r²SCAN predicts that Cd2PI (space group P212121) has a theoretical density of 4.75 g/cm3, an energy relative to competing phases of 12 meV per atom and a cohesive energy (E_coh) of 2.08 eV per atom.